Calculated properties

At the r2SCAN+rVV10 level, NdTaO4 in P21/c (remark: 4f moments left out) shows a net magnetization of 0.00 μ_B/atom.
According to r²SCAN, Rb2BaOs2O7 in I4/mmm, tetragonal has a net magnetization of 0.00 μ_B/atom.
According to r²SCAN, NaCu2O3 in Cmmm has a net magnetization of 0.00 μ_B/atom.
According to r²SCAN, TlSbSe2 in R-3m, rhombohedral has a net magnetization of 0.00 μ_B/atom.
According to r2SCAN+rVV10, Zn4TlAs3 in R-3m, rhombohedral has a net magnetization of 0.00 μ_B/atom.
At the r²SCAN level, CsCu2Se2 in I4/m shows a net magnetization of 0.00 μ_B/atom.
According to r²SCAN, lithium potassium molybdate in P213, cubic has a net magnetization of 0.00 μ_B/atom.
According to r2SCAN+D4, 3R-MoSeS in R3m has a net magnetization of 0.00 μ_B/atom.
At the r²SCAN level, Cs2RuH6Te in P-3m1, trigonal shows a net magnetization of 0.00 μ_B/atom.
According to r2SCAN+U, Rb2MnPdF6 in Fm-3m, cubic has a net magnetization of 0.70 μ_B/atom.
According to r²SCAN, K3SbS2F4 in P-1, triclinic has a net magnetization of 0.00 μ_B/atom.
According to r²SCAN, LiAuO2 in Pmmm, orthorhombic has a net magnetization of 0.00 μ_B/atom.
At the r2SCAN+rVV10 level, Sr2LaI7 in P21/m shows a net magnetization of 0.00 μ_B/atom.
According to GGA-PBE, SrAl2Te4 in I422, tetragonal has a net magnetization of 0.00 μ_B/atom.
According to r²SCAN, Ba2LaReO6 in P-1, triclinic has a net magnetization of 0.00 μ_B/atom.
According to HSE, NiMnF4 in Cmmm, orthorhombic has a net magnetization of 0.50 μ_B/atom.
At the r2SCAN+rVV10 level, RbRu2O5Cl in Cm shows a net magnetization of 0.00 μ_B/atom.
According to r2SCAN+rVV10, spinel cobalt ferrite in Fd-3m, cubic has a net magnetization of 0.97 μ_B/atom. In experiments on CoFe2O4 (Fd-3m), the saturation moment per atom is 0.529 μB (inverse spinel, extrapolated to 0 K).
At the r2SCAN+U+rVV10 level, CrTiO3 in Cc, monoclinic (remark: the magnetic order is undecided) shows a net magnetization of 0.40 μ_B/atom.
At the r2SCAN+rVV10 level, α-lead tetrafluorostannate in P4/nmm, tetragonal shows a net magnetization of 0.00 μ_B/atom.
According to r2SCAN+rVV10, Na2PtP2 in P21/c, monoclinic has a net magnetization of 0.00 μ_B/atom.
At the GGA-PBEsol level, Cu2MgO4 in Fd-3m, cubic shows a net magnetization of 0.00 μ_B/atom.
At the r2SCAN+rVV10 level, cesium tin triiodide in R-3m, rhombohedral shows a net magnetization of 0.00 μ_B/atom.
At the r2SCAN+U+rVV10 level, Mg5Ni2O6(OH)2 in I4/mmm, tetragonal shows a net magnetization of 0.00 μ_B/atom.
At the r²SCAN level, Y3RuI3 in P21/m shows a net magnetization of 0.00 μ_B/atom.
According to r2SCAN+rVV10, CsBaCl3 in P4/nmm, tetragonal has a net magnetization of 0.00 μ_B/atom.
According to r2SCAN+D4, LuAgSe2 in I41md, tetragonal has a net magnetization of 0.00 μ_B/atom.
According to r²SCAN, CaOsSi in P4/nmm has a net magnetization of 0.00 μ_B/atom.
At the r²SCAN level, TaCrSi in Pnma, orthorhombic shows a net magnetization of 0.00 μ_B/atom.
According to HSEsol, BaAuAs in P63/mmc, hexagonal has a net magnetization of 0.00 μ_B/atom.
According to r2SCAN+U, Ba2SrCr2O8 in P1 has a net magnetization of 0.15 μ_B/atom.
According to r²SCAN, Ca2CuO2Cl in R-3m, rhombohedral has a net magnetization of 0.00 μ_B/atom.